Computed values

When wurtzite-stannite Cu2CdGeS4 (Pmn21) (gap: HSE06, wavelength: 589, thickness: 500) is calculated with DFT (r2SCAN), the theoretical Kane energy EP of the lowest direct interband transition is 0.94 eV.

When CaMnSi (P4/nmm) is calculated with DFT (r2SCAN), the lowest E_f (antisite pair) is 3.01 eV.

When Gd₂NCl₂ (P-3m1) is calculated with r2SCAN+rVV10, the shear modulus μ is 25 GPa and the modulus of elasticity in tension is 63 GPa.

We ran DFT (r2SCAN) on Ti₃ScN₄ (Cmmm) and found that its elongation of the equilibrium crystal habit is 1, its flatness of the minimum-surface-energy crystal shape is 1, its area-averaged γ of the equilibrium crystal shape (ECS) is 1.45 J m-2, its E_form (5 nm NP) is -1.859 eV per atom and its ECS sphericity is 0.81.

When Al₂Mg₂Se₃S₂ (P-3m1) is calculated with optB86b-vdW, the formation enthalpy is -1.2 eV per atom.

We ran DFT (r2SCAN) on V_Si[0] in Ba₂Si₃O₈ (dibarium trisilicate) (P2₁) and found that its change in total supercell magnetisation on introducing a vacancy is 0.00 Bohr magnetons.

When A-type Pr2O3 (P-3m1) is calculated with DFT (r2SCAN) (remark: 4f moments left out), the magnetization M is 0.0 Bohr magnetons per atom.

When RuIn₇Mg₈F₄₀ (C2) is calculated with DFT (r2SCAN), the D_calc is 4.23 g/cc, the formation energy with respect to competing phases is 37 meV per atom and the E_coh per atom is 4.43 eV per atom.

When SnHgCu₂Te₂S₂ (001) (C2) is calculated with r2SCAN+rVV10, the γ_surf is 0.5 J m-2.

When Nb₈Pr₇SrO₃₂ (C2) is calculated with DFT (r2SCAN) (remark: 4f moments left out; the magnetic order is undecided), the magnetization M is 0.0 Bohr magnetons per atom.

We ran DFT (r2SCAN) on Arᵢ in β-Rh₂As (remark: for that concentration alone, with the framework broken) and found that its Eb of one added Ar atom is -6.69 eV.

We ran DFT (PBEsol) on V₂Ti₂C₃ (001) (C2/m) and found that its work function Φ is 3.7 eV.

We ran r2SCAN+rVV10 on wurtzite lithium bromide (P6₃mc) and found that its average electron effective mass is 0.42 m_e.

When Hᵢ in orthorhombic germanium(IV) sulfide (Fdd2) is calculated with r2SCAN, against HSE06's band edges (remark: relaxed again to a c axis 8% longer than its try's), the donor level below the CBM is 1.26 eV, the trap depth of the deepest defect level, relative to the nearest band edge is 1.26 eV, the EA − EV is 2.31 eV and the formation energy of interstitial H⁺ with the Fermi level at the valence band maximum is -0.55 eV.

We ran DFT (r2SCAN) on V_O[0] in cubic perovskite KTO and found that its change in total supercell magnetisation on introducing a vacancy is 0.00 Bohr magnetons.

When Ti₃AsN (130) (Cmcm) is calculated with RPBE, the H adsorption energy (RPBE) is -1.072 eV.

When ZnRe₂O₈ (zinc perrhenate) (P-3m1) is calculated with the RPA on parting layers (on PBEsol's orbitals, with r2SCAN+rVV10's spacing and relaxation), the RPA exfoliation energy is 20.7 meV Å⁻².

We ran r2SCANh on Ba8Pt7ZrTe8O48 (P312) and found that its theoretical band gap is 3.6 eV.

We ran a search for hops corrected in HSE06 (with a learned potential, which alone relaxed some or all structures) on Sc₃BO₆ (Cmc2₁) (remark: here with no correction for the supercell's size) and found that its O vacancy migration barrier for 3D diffusion (HSE06) is 1.08 eV.

We ran hybrid DFT (HSE06) on Al₃AgAs₂Se₂ (P-4m2) and found that its theoretical smallest direct band-gap energy Eg,dir is 2.08 eV and its theoretical fundamental gap including spin–orbit effects is 2.01 eV.

We ran DFT (r2SCAN) on Ti7Al24Sb (P4/mmm) and found that its magnetization M is 0.0 Bohr magnetons per atom.

When Cd₂MgTe₃ (Cc) is calculated with r2SCAN+rVV10 (remark: no self-trapped carrier was found), the hole self-trapping energy is 0.00 eV.

When TaTiO₄ (100) (I4₁md) is calculated with DFT (r2SCAN), the γ_surf is 0.9 J m-2.

We ran DFT (r2SCAN) on Zr3Fe8Al (R3m) and found that its mean E_vac for a set of vacancies is 2.47 eV.